Calculations on C occupying interstitial sites beneath the TiN(100) surface (1.4 C atoms/nm², lowest-energy site 2.15–4.3 Å below the surface) with rev-vdW-DF2 (remark: this method missed its lab check on pure metals; a host atom moved far off its site; reference state: run without spin, though it may be magnetic) yield an energy relative to the C adatom of 2.59 eV.